Calculated properties

BaMgCdPAs [Cmc2$_1$]
functional: DFT (r2SCAN)
density ρ: 4.975 g cm⁻³
mean distance to the closest neighbouring atom: 2.771 Å
lattice constant a: 4.253 Å
unit cell dimension b: 17.71 Å
lattice constant c: 6.733 Å
mean separation ⟨d⟩ between magnesium and its 9 closest neighbors: 3.067 Å

Nb$_4$Mo$_3$WB$_4$ [Cm]
functional: DFT (r2SCAN)
density ρ: 9.518 g cm⁻³
mean distance to the closest neighbouring atom: 2.262 Å
lattice constant a: 6.511 Å
unit cell dimension b: 6.345 Å
lattice constant c: 7.662 Å
lattice parameter β (conventional cell): 102.2 °

Ga$_5$Sb$_2$AsSe$_3$ [Pmm2]
functional: hybrid DFT (HSE06)
density ρ: 5.032 g cm⁻³
mean distance to the closest neighbouring atom: 2.454 Å
lattice constant a: 4.099 Å
unit cell dimension b: 12.33 Å
lattice constant c: 5.904 Å
mean separation ⟨d⟩ between arsenic and its 4 closest neighbors: 2.477 Å

Ir$_4$Pt$_4$Cu$_5$Ni [P1]
functional: DFT (r2SCAN)
density ρ: 16.96 g cm⁻³
mean distance to the closest neighbouring atom: 2.599 Å
lattice constant a: 5.413 Å
unit cell dimension b: 5.867 Å
lattice constant c: 7.042 Å
mean separation ⟨d⟩ between copper and its 12 closest neighbors: 2.666 Å

BaSr3RhAu [Pmm2]
functional: DFT (r2SCAN)
density ρ: 5.432 g cm⁻³
mean distance to the closest neighbouring atom: 3.139 Å
lattice constant a: 5.181 Å
unit cell dimension b: 5.424 Å
lattice constant c: 7.614 Å
mean separation ⟨d⟩ between strontium and its 10 closest neighbors: 3.576 Å

K$_2$TlPO$_4$ [I-42m]
functional: hybrid DFT (HSE06)
density ρ: 4.315 g cm⁻³
mean distance to the closest neighbouring atom: 1.991 Å
lattice constant a: 6.403 Å
lattice constant c: 7.087 Å
mean separation ⟨d⟩ between potassium and its 4 closest neighbors: 2.626 Å

Ru$_2$Cu$_3$Pt$_5$Al$_4$ [Amm2]
functional: DFT (r2SCAN)
density ρ: 12.44 g cm⁻³
mean distance to the closest neighbouring atom: 2.609 Å
lattice constant a: 3.899 Å
unit cell dimension b: 3.898 Å
lattice constant c: 25.93 Å
mean separation ⟨d⟩ between copper and its 12 closest neighbors: 2.676 Å

TaNb3S8 [R3m]
functional: r²SCAN+D3(BJ)
density ρ: 5.102 g cm⁻³
mean distance to the closest neighbouring atom: 2.455 Å
lattice constant a: 6.664 Å
lattice constant c: 18.18 Å
mean separation ⟨d⟩ between tantalum and its 6 closest neighbors: 2.462 Å
mean separation ⟨d⟩ between niobium and its 6 closest neighbors: 2.473 Å

CuAgTlAlS4 [I-4]
functional: DFT (r2SCAN)
density ρ: 5.084 g cm⁻³
mean distance to the closest neighbouring atom: 2.344 Å
lattice constant a: 5.682 Å
lattice constant c: 10.74 Å
mean separation ⟨d⟩ between silver and its 4 closest neighbors: 2.552 Å
mean separation ⟨d⟩ between copper and its 4 closest neighbors: 2.302 Å

Cd$_4$Se$_2$STe [Cm]
functional: DFT (r2SCAN)
density ρ: 5.397 g cm⁻³
mean distance to the closest neighbouring atom: 2.629 Å
lattice constant a: 16.14 Å
unit cell dimension b: 4.377 Å
lattice constant c: 7.558 Å
lattice parameter β (conventional cell): 117.9 °

TiPtCo2 [P21/m]
functional: DFT (r2SCAN)
density ρ: 11.42 g cm⁻³
mean distance to the closest neighbouring atom: 2.456 Å
lattice constant a: 4.716 Å
unit cell dimension b: 4.274 Å
lattice constant c: 5.219 Å
lattice parameter β (conventional cell): 94.00 °

Sr$_4$Cu$_4$Si$_7$Ge [Cm]
functional: DFT (PBEsol)
density ρ: 4.832 g cm⁻³
mean distance to the closest neighbouring atom: 2.586 Å
lattice constant a: 8.567 Å
unit cell dimension b: 8.052 Å
lattice constant c: 8.969 Å
lattice parameter β (conventional cell): 103.9 °